formula	system	functional	remark	result
gaseous SbMe2(OSiMe3)	name: dimethyl(trimethylsiloxo)antimony	G0W0@ωB97X-D3(BJ)//ωB97X-D3(BJ)	-	binding energy of occupied level 1, counted from the highest, with levels of like energy grouped 8.7 eV
gaseous NbF5(NMe3)	name: pentafluoro(trimethylamine)niobium	G0W0@ωB97X-D3(BJ)//ωB97X-D3(BJ)	not checked against measurements	binding energy of occupied level 1, counted from the highest, with levels of like energy grouped 11.5 eV; binding energy of occupied level 2, counted from the highest, with levels of like energy grouped 13.8 eV; binding energy of occupied level 3, counted from the highest, with levels of like energy grouped 14.1 eV; binding energy of occupied level 4, counted from the highest, with levels of like energy grouped 14.1 eV; binding energy of occupied level 5, counted from the highest, with levels of like energy grouped 14.6 eV; binding energy of occupied level 6, counted from the highest, with levels of like energy grouped 14.6 eV
gaseous PFCl2	name: dichlorofluorophosphine	G0W0@ωB97X-D3(BJ)//ωB97X-D3(BJ)	-	binding energy of occupied level 1, counted from the highest, with levels of like energy grouped 10.9 eV; binding energy of occupied level 2, counted from the highest, with levels of like energy grouped 12.1 eV; binding energy of occupied level 3, counted from the highest, with levels of like energy grouped 12.5 eV; binding energy of occupied level 4, counted from the highest, with levels of like energy grouped 13.1 eV; binding energy of occupied level 5, counted from the highest, with levels of like energy grouped 13.8 eV; binding energy of occupied level 6, counted from the highest, with levels of like energy grouped 14.7 eV
gaseous TaI5	name: tantalum pentaiodide	G0W0@ωB97X-D3(BJ)//ωB97X-D3(BJ)	not checked against measurements	binding energy of occupied level 1, counted from the highest, with levels of like energy grouped 8.9 eV; binding energy of occupied level 2, counted from the highest, with levels of like energy grouped 9.4 eV; binding energy of occupied level 3, counted from the highest, with levels of like energy grouped 9.9 eV; binding energy of occupied level 4, counted from the highest, with levels of like energy grouped 11.0 eV; binding energy of occupied level 5, counted from the highest, with levels of like energy grouped 11.2 eV; binding energy of occupied level 6, counted from the highest, with levels of like energy grouped 11.7 eV